crystal  symmetry  functional  result
HfZr2Rh5  Pbam  DFT (r2SCAN)  free-carrier plasma energy without interband screening 3.05 eV; smallest principal value of unscreened ħω_p 2.75 eV; lowest plasmon energy 10.28 eV; solar absorptance of an opaque sample 43 %; fraction of daylight transmitted by a 10-nm-thick film 20 %; spectral width of the hyperbolic regime 0.00 eV
Ba2Pt4CuGe3  No. 115  DFT (r2SCAN)  wavelength of the reflectance dip 580 nm; reflectance at the dip 46 %
Fr2VOF4·H2O  No. 15  hybrid DFT (HSE06)  maximum magnitude of the atomic-sphere moment μ(V) 0.73 Bohr magnetons
CaMnRuO6  No. 149  r²SCAN+U  ρλ along the worst axis 97.9 ×10⁻¹⁶ Ω m²; transport spin polarisation -100 %
NaLiRuO3  No. 12  DFT (r2SCAN)  Bader volume averaged over Na sites 7.2 Å^3; Bader volume averaged over Li sites 3.2 Å^3; Bader volume averaged over Ru sites 11.0 Å^3; Bader volume averaged over O sites 13.2 Å^3
cubic perovskite KUO3  -  r²SCAN+U  shear elastic modulus 71.8 GPa; Poisson's ratio ν 0.29; mass density 6.75 g/cm³; incompressibility K 146 GPa; A^U 0.86; B/G ratio 2.03
CaYRhGe2  No. 12  hybrid DFT (HSE06)  computed electronic band gap 0.00 eV
magnesium metaniobate  No. 12  r²SCAN shifted to the HSE06 gap  long-wavelength refractive index 2.04; ε∞ 4.17; n(589 nm) 2.09; long-wavelength birefringence 0.203; 589 nm birefringence 0.220; Abbe number 33